Simulation summary

| Formula | Symmetry | Case | Functional | Result |
|---|---|---|---|---|
| BaGe5 | Imma | As substituting for Ge (site 1 of 3), 5% As | DFT-PBEsol | length of lattice vector a 4.904 Å; b lattice parameter 8.246 Å; cell length c 13.55 Å; ⟨d⟩ from the doped site to its 4 NNs 2.653 Å; per-atom volume change ΔV/V0 0.461 % |
| Nb4VC2N3 | P-6m2 | Ti substituting for V, 1 in 4 | DFT-PBE | length of lattice vector a 2.972 Å; cell length c 14.14 Å; ⟨d⟩ from the doped site to its 6 NNs 2.210 Å; per-atom volume change ΔV/V0 0.669 % |